AlGa₃Sb₄ (P4̄3m, #215), Mg_Ga defect
functional: hybrid DFT (HSE06)
(0/1−) acceptor level above the valence band: 0.02 eV
(0/1−) acceptor level below the conduction band: 1.04 eV

AsFS (P2₁/m, #11), Sᵢ defect
functional: hybrid DFT (HSE06)
(0/2−) transition level above the valence band: 2.73 eV
(0/2−) transition level below the conduction band: 0.71 eV